Simulation summary

r2SCAN meta-GGA run on (110) GaRuZrSc surface in P4mm, t_film = 6.9 Å finished: work function Φ = 4.15 eV
SevenNet-l3i5 (machine-learned potential) run on Heusler Co2MnGa in Fm-3m, Fe substituting for Co, 1 in 16 finished: substitution energy = 0.50 eV
DFT (PBEsol) run on LiCaSn in P-6m2, (11-20) surface, 7.3 Å film finished: work function Φ = 3.55 eV
r2SCAN meta-GGA run on AcLa in P4/mmm finished: bulk modulus B_0 = 23 GPa
DFT (PBEsol) run on Mo7Ti in P2/m, neutral Mo vacancy (site 1 of 4), supercell of 32 atoms finished: average DOS within approximately ±0.4 eV of the Fermi level = 0.716 states/eV per atom
r2SCAN+SOC run on ZnMg5O6 in R32, substitutional B on the Zn site, 1/4 substitution finished: substitution energy = 2.06 eV
DFT (PBEsol) run on vanadium monoselenide in Cmcm, substitutional W on the vanadium site, 1/16 substitution finished: substitution energy = 2.40 eV
r2SCAN meta-GGA run on Ni3PdTiZr2As4 in P1 finished: theoretical E_LUMO − E_HOMO = 0.000 eV
HSE06 hybrid DFT run on CuAu3Pd2 in C2/m, neutral Pd vacancy (site 3 of 3), 36-atom supercell, elemental reference states (remark: doubtful: it includes the strain energy of another functional's geometry) finished: E_f = 1.03 eV
r2SCAN meta-GGA run on (001) Zn8Pt2Mn surface in Immm, t_film = 10.5 Å (remark: not the ground state) finished: magnetic moment per atom = 0.30 μ_B/atom
SCC-DFTB+LJ (tight binding) run on simple hexagonal graphite (carbon), neutral vacancy, 72-atom supercell, elemental reference states (remark: doubtful: it includes the strain energy of another functional's geometry) finished: E_f = 8.27 eV [lab value: C (graphite, P63/mmc): vacancy formation energy 7 eV (experimental estimate)]
r2SCAN+D3(BJ) run on (001) cesium borohydride surface in F-43m, t_film = 14.4 Å finished: electron affinity = 0.76 eV
HSEsol run on Cd4O2TeSe in I-4 finished: volume per atom = 22.1 A^3/atom
DFT-LDA run on (101) ScBaP surface in P4/nmm, t_film = 7.8 Å (remark: doubtful: it includes the strain energy of another functional's geometry) finished: specific surface energy = 1.07 J/m^2
HSE06+D3(BJ) run on AuSb4Te7 in P-3m1, substitutional Pb on the Sb site (site 2 of 2), 1/12 substitution finished: substitution energy = -0.41 eV
HSE06 hybrid DFT run on (100) Ga2PtZr2 surface in P4/mbm, t_film = 13.0 Å finished: theoretical electronic band gap = 0.00 eV
DFT (PBEsol) run on LaIrPtGa2 in Cmme, Zn substituting for Ga (5-fold site), 1 in 12 finished: average DOS within approximately ±0.4 eV of the Fermi level = 0.502 states/eV per atom
TASK run on (001) filled β-Mn-type Pt2Mo3N surface, t_film = 8.5 Å finished: work function Φ = 4.18 eV
r2SCAN meta-GGA run on (001) AgSr8 surface in I4/mmm, t_film = 4.4 Å (remark: doubtful) finished: average DOS within approximately ±0.2 eV of the Fermi level = 1.140 states/eV per atom
r2SCAN meta-GGA run on MgCd3S2Se2 in Amm2, Sb substituting for Se, 1 in 8 (remark: doubtful) finished: total spin magnetic moment of the cell = 0.333 μB, highest spin magnetic moment among all atomic sites = 0.098 μB
SOGGA run on (10-10) AlYMg surface in P6_3/mmc, t_film = 4.4 Å finished: specific surface energy = 1.53 J/m^2
DFT (PBEsol) run on CaCo4In6 in I-42m, (001) surface, 9.5 Å film finished: specific surface energy = 1.41 J/m^2
r2SCAN+rVV10 run on kesterite-type ZnAg2GeSe4, substitutional Cl on the Se site, 1/16 substitution (remark: doubtful: it includes the strain energy of another functional's geometry) finished: substitution energy = 0.04 eV
DFT (PBEsol) run on Ba6PdAu2Ag in R3, neutral Pd-on-Au antisite (7-fold site), 30-atom cell, from the pure elements finished: E_f = 0.32 eV
HSE12 run on HfTiMoNi in P4mm finished: average DOS within approximately ±0.4 eV of the Fermi level = 0.550 states/eV per atom
HSE06 hybrid DFT run on (0001) magnesium bismuthide surface in R-3c, t_film = 8.6 Å (remark: doubtful: it includes the strain energy of another functional's geometry) finished: specific surface energy = 0.44 J/m^2
DFT (PBEsol) run on (001) CoCr3 surface in Cmcm, t_film = 4.0 Å (remark: doubtful) finished: magnetic moment per atom = 0.42 μ_B/atom
HSE06 hybrid DFT run on (001) CaLiSb surface in Pnma, t_film = 12.3 Å finished: freestanding-film absorptance A(589 nm) = 8.889 %, freestanding-film absorptance A(193 nm) = 14.52 %
DFT (PBEsol) run on Ti4MoIr3 in I4/mmm, (100) surface, 4.4 Å film finished: work function Φ = 4.34 eV
MACE-MPA-0 (machine-learned potential) run on Mg2Y in I41/amd, Lu substituting for Y, 1 in 8 finished: substitution energy = 0.12 eV
DFT (PBEsol) run on (010) MoTaSi surface in Ima2, t_film = 9.0 Å finished: specific surface energy = 3.18 J/m^2
PET-OMat-S (machine-learned potential) run on ZnCd6STe6 in P1, substitutional Ga on the Cd site (site 3 of 6), 1/12 substitution finished: substitution energy = 0.58 eV